First-principles data

Formula; Case; Method; Remark; Bulk-to-segregation-site energy difference for the solute, substitutional in bulk MoSi2 as reference (negative = exothermic segregation) [eV]
Mn substituting for Si at the (114)[1-10] symmetric tilt grain boundary in C11b MoSi2; substituting for Si 2.6 Å from the boundary plane, one solute atom per 0.81 nm²; r²SCAN; not checked against measurements; -0.41